Computed values

Calculations on CaNiO (P42/mmc) with PBEsol (remark: without LO-TO splitting) yield an ω_max(Γ) of 744 cm-1.

With rev-vdW-DF2, we obtain for YInCl6 (C2) a volume of 28.0 Å3/atom.

With r2SCAN, we obtain for WCo3CuAl3 (P4mm) a calculated density of 8.220 g/cm^3, an avg. NN distance r_NN of 2.499 Å, a lattice constant a of 2.962 Å, a unit cell dimension c of 11.63 Å and a mean distance d_avg of the 14 nearest atoms from the W site of 2.875 Å.

Calculations on CuCdAlTe3 (Cm) with LDA yield a calculated band gap E_g of 0.46 eV.

Calculations on Ta6WMo (I4/mmm) with EAM (force field) yield a polycrystalline shear modulus in the Voigt-Reuss-Hill approximation of 78.38 GPa, an aggregate Young's modulus Y (VRH) of 209.0 GPa, an elastic constant C11 of 324.3 GPa, an elastic constant C12 of 130.0 GPa, an elastic constant C13 of 170.6 GPa and an elastic constant C33 of 287.2 GPa.

Calculations on Li2SiWO6 (R-3) (R-3 atomic arrangement with 0% mixed pairs) with MACE-MPA-0 (machine-learned potential) yield a volume of 10.1 Å3/atom.

Calculations on Sn2PtS6 (C2/m) with optPBE-vdW yield a ΔH_f of -0.51 eV atom⁻¹.

Calculations on Rb3ReO4 (Imm2) (using the Cs3ReO4 cell parameters) with HSEsol yield a calculated band gap E_g of 2.89 eV.

With MACE-MPA-0 (machine-learned potential), we obtain for RuCu3Al8 (C222) a bulk elastic modulus of 119 GPa.

Calculations on TlI-type tin(II) sulfide (biaxially strained by +3% in the (001) plane) with HSE06 yield a first-shell Sn bond distance (max.) of 2.925 Å and a lattice strain Δd/d_0 of the (001) planes of -1.452 %.

With MACE-MPA-0 (machine-learned potential), we obtain for ScAg5As (P4/mmm) an elastic constant C44 of 22.01 GPa, a Poisson's ratio ν_H in the Hill approximation of 0.382, a polycrystalline longitudinal sound velocity of 3.428 km/s, an isotropic aggregate V_S of 1.499 km/s and a Θ_D (elastic) of 186.4 K.

Calculations on Zr3GeO8 (I-42m) (uniaxial strain ∥ [001]: -1.6%) with r2SCAN yield an elastic strain energy of 2.890 meV/atom and a tension-positive uniaxial stress of -5.017 GPa.

With MS0, we obtain for Ti2Sb (Pnma) a N(E) within ~0.4 eV of E_F of 0.849 states/eV per atom.

Calculations on TiNiGe (P-62m) (-1.6% biaxial strain in the (10-10) plane) with LDA yield a N(E) within ~0.2 eV of E_F of 0.644 states/eV per atom.

With r2SCAN, we obtain for ScPb2TaO6 (P4/mmm) a ΔH_f of -2.58 eV atom⁻¹.

With HSE06, we obtain for C10H10Br2N2Pd (C2/m) (biaxially strained by -3% in the (100) plane) a calculated lowest direct bandgap of 3.686 eV.

Calculations on RaPtCl6 (R-3m) (biaxially strained by -0.75% in the (0001) plane) with MN12-SX yield an onset energy of strong light absorption (abs. coeff. 10/μm) of 3.957 eV, a reflectance R at λ = 589 nm of 12.51 %, a 589 nm refractive index of 2.094, an Im(ñ) at 589 nm of 0.000, a 193 nm refractive index of 1.776 and an Im(ñ) at 193 nm of 1.038.

With HSE06, we obtain for CdZn3Se3Te (R3m) a calculated band gap E_g of 1.57 eV.

With r2SCAN, we obtain for Fe12Ga2SiGe (I4/mmm) (no spin) a N(E) within ~0.4 eV of E_F of 1.740 states/eV per atom.

Calculations on Hf2Al2C3 (C2/m) with PBEsol yield a volume of 12.5 Å3/atom.

With HISS, we obtain for ZrMoSi2C4 (P3m1) a calculated band gap E_g of 0.00 eV.

With r²SCAN+SOC, we obtain for CdHgS2 (Pna21) an average electron effective mass of 0.09 m₀.

With r2SCAN, we obtain for Sc3YN2 (P63/mmc) (biaxially strained by +2.4% in the (0001) plane) a N(E) within ~0.4 eV of E_F of 0.774 states/eV per atom, an elastic strain energy of 15.36 meV/atom and an average of the two in-plane principal stresses (tension taken as positive) of 5.806 GPa.

Calculations on Fe5Co2Ni (Cmm2) (uniaxial strain ∥ [100]: -1%) with PET-OMat-S (machine-learned potential) yield a volume of 11.4 Å3/atom.